Computed values

gaseous P(NHMe)3, name: tris(methylamino)phosphine
functional: ωB97M-V//ωB97X-D3(BJ)
proportion of N 2p character in the vertically ionised molecular orbital: 46 %
proportion of P 3p character in the vertically ionised molecular orbital: 29 %
proportion of P 3s character in the vertically ionised molecular orbital: 11 %
proportion of H 1s character in the vertically ionised molecular orbital: 6 %
rms radius of the orbital vacated by ionization without geometry relaxation: 1.8 Å

gaseous CrO2(NEtMe)2, name: bis(ethylmethylamido)dioxochromium
functional: ωB97M-V//ωB97X-D3(BJ)
remark: spin-contaminated
proportion of N 2p character in the vertically ionised molecular orbital: 73 %
proportion of H 1s character in the vertically ionised molecular orbital: 11 %
proportion of C 2p character in the vertically ionised molecular orbital: 6 %
proportion of O 2p character in the vertically ionised molecular orbital: 6 %
rms radius of the orbital vacated by ionization without geometry relaxation: 2.2 Å

gaseous PH(NEtMe)2, name: bis(ethylmethylamino)phosphine
functional: ωB97M-V//ωB97X-D3(BJ)
proportion of N 2p character in the vertically ionised molecular orbital: 77 %
proportion of H 1s character in the vertically ionised molecular orbital: 13 %
proportion of C 2p character in the vertically ionised molecular orbital: 7 %
rms radius of the orbital vacated by ionization without geometry relaxation: 2.1 Å

gaseous AsMe2(NEt2), name: (diethylamino)dimethylarsine
functional: ωB97M-V//ωB97X-D3(BJ)
proportion of N 2p character in the vertically ionised molecular orbital: 68 %
proportion of C 2p character in the vertically ionised molecular orbital: 15 %
proportion of H 1s character in the vertically ionised molecular orbital: 9 %
rms radius of the orbital vacated by ionization without geometry relaxation: 1.7 Å

gaseous SeMe(NiPr2), name: (diisopropylamido)(methyl)selenium
functional: ωB97M-V//ωB97X-D3(BJ)
proportion of N 2p character in the vertically ionised molecular orbital: 67 %
proportion of C 2p character in the vertically ionised molecular orbital: 17 %
proportion of Se 4p character in the vertically ionised molecular orbital: 5 %
rms radius of the orbital vacated by ionization without geometry relaxation: 1.7 Å